With PBEsol on rescaled r2SCAN geometries, we obtain for an added hydrogen atom in amorphous Ru80P20 (averaged over cells, excluding ZPE) (remark: the same calculation in r2SCAN missed its lab check on diffusion barriers; for H in metallic glasses such barriers are mostly above the measured ones; a learned potential made the glass) an activation energy for permeation per atom relative to H2 gas of 0.50 eV and an activation energy for diffusion of 0.71 eV.
With DFT (PBEsol), we obtain for the band of the Si-O stretch of OH bonded to Si (2 modes per cell) at the reacting site after the step O-HfI3* + NH3 → O-HfI2(NH2)* + HI (earlier: HfI4 binds at O-H and loses I as HI) on SiO2(101) (α-cristobalite, 4.9 single silanols/nm²) (cell area 1.6 nm²) (remark: not checked against measurements; another conformer than in r2SCAN+rVV10; the product may have lower forms; rough, from few k-points) an infrared band strength per cell, summed over the two in-plane axes of 230 km/mol.
Calculations on the SiF3-SiH3 + ClO⁻ reaction in water (Si–Si bond oxidation, silicon cluster model) (3 additional explicit water molecules, 1 M etchant, stepwise oxidation) with DLPNO-CCSD(T)/CBS//B3LYP-D4 plus ωB97M-V/SMD solvation (remark: this method missed its lab check) yield a relative Gibbs energy of the pre-reactive complex (25 °C, separated reactants as zero) of 44.6 kJ/mol, a Gibbs energy of the addition intermediate at 25 °C measured from the isolated reactants of -15.3 kJ/mol, a Gibbs energy of the second transition state relative to the separated reactants (2 Si-O bonds form, Si-Si breaks, O-Cl breaks and 2 H transfers, 25 °C) of 53.5 kJ/mol and a G(product complex) − G(separated reactants) at 25 °C of -502.5 kJ/mol.
With DFT (r2SCAN), we obtain for an O atom (bonded to 1 In and 2 Ga; 3.50 Å from the defect) at an O vacancy holding one H (charge -1; as H on metal; the missing O was bonded to 4 Zn; nearest metals Zn at 1.6 Å, Zn at 1.8 Å, Zn at 1.8 Å, Zn at 2.3 Å and Zn at 3.1 Å) in amorphous InGaZnO_x (In/Ga/Zn molar ratio 1/3/6) (remark: such values missed their lab check; a learned potential made the glass; metals trap two of the electrons, and in HSE06 such forms are almost never as stable as charge +1) a ¹⁷O quadrupole coupling C_Q (eQV_zz/h) of 5.64 MHz and an asymmetry parameter of the nuclear quadrupole interaction of 0.37.
With DD-PBE0 on r2SCAN geometries, we obtain for Mo_i in amorphous La2Si2O7 (defect charge +4, ensemble average over cells) (remark: not checked against measurements; a learned potential made the glass; a saddle is unconfirmed; a lower path may be missing) a barrier to diffuse 10 Å from its lowest-energy site of 6.16 eV.
Calculations on AlCl(ads) on NiAl(100) with Al termination with rev-vdW-DF2 (remark: this method missed its lab check) yield a surface binding energy of the adsorbate, E_b (negative if bound) of -2.64 eV and a reaction energy of formation from solid aluminum, gaseous HCl and gaseous H2 of -2.25 eV.
With DFT (r2SCAN), we obtain for V_O near the a-La2O3/a-SiO2 interface (4.0 Å from interface 2 in a-La2O3, coordinated by 4 La) (remark: one site in one model; the defect moves or rebonds away from this site; not converged with the cell's size; a lower structure may be missing; the same calculation in HSE06 missed its lab check) an effective U for charge state +1 of 0.75 eV.
With RPBE on r2SCAN geometries, we obtain for Li_i in amorphous Ti47N33O20 (initial guess: largest voids, structure relaxed, mean across sites) (remark: not checked against measurements; a learned potential made the glass) an insertion energy relative to bulk Li of -0.54 eV.